First-principles data

According to r2SCAN, NpB2C (R-3m) has a V/N of 11.4 Å³ per atom. At the HSE06 level, RbCaIrH6 (P3m1) shows a calculated band gap Eg of 4.59 eV. At the a calculation of effective masses (r2SCAN on HSE06's structure, without spin-orbit coupling) level, Th2PON (I-4m2) shows a smallest principal effective mass of holes of 0.34 m_0, an effective hole mass mh* along the direction of largest mass of 1.80 m_0, a separation ΔE between the top valence band and the next lower band at the hole band edge of 0.00 eV, a minimum CB to CB+1 separation ΔE_min around the CBM of 0.12 eV and a smallest energy separation to the next band among states near the valence band maximum of 0.00 eV. At the r2SCAN+rVV10 level, BaC2O2N2 (barium cyanate) (R-3c) shows an enthalpy of formation of -1.41 eV atom⁻¹. At the r2SCAN level, Sr6ZnH12Br2 (P-3) shows a V/N of 15.2 Å³ per atom. According to G0W0 with spin-orbit coupling, Cs2NbOCl5 (I4mm) has a calculated band gap Eg of 4.77 eV. According to r2SCAN, Li3TlCl6 (C2/m) has a calculated band gap Eg of 2.55 eV. According to r2SCAN, Hg2Cd (I4/mmm) has an average interband ε2 from 800 to 2500 nm of 37.7, an average 700–1350 nm optical absorption per particle volume for a small spherical nanoparticle in water of 2.9 μm² per μm³ and an average 400–700 nm optical absorption per particle volume for a small spherical nanoparticle in water of 13.3 μm² per μm³. At the r2SCAN level, CsCd13 (Fm-3c) shows a lowest plasma frequency ωp along any direction of 3.07 eV, a maximum directional plasma frequency ωp,max of 3.07 eV, an rms group velocity of electrons at the Fermi energy of 6.89 10⁵ m/s, a ρλ product of 38.1 10⁻¹⁶ Ω m², a resistivity × electron MFP, best axis of 38.1 10⁻¹⁶ Ω m² and a worst-axis ρλ product of 38.1 10⁻¹⁶ Ω m². According to r2SCAN, CsLiWO4 (cesium lithium tungstate) (P6_3) (no spin) has a ρ_calc of 4.55 g/cm³ and a cohesive energy (E_coh) of 5.50 eV atom⁻¹. According to r2SCAN, half-Heusler HfIrSb has a V/N of 20.8 Å³ per atom. According to r2SCAN, NaTiIr2 (Fm-3m) has a net magnetic moment μ of 0.00 μB per atom.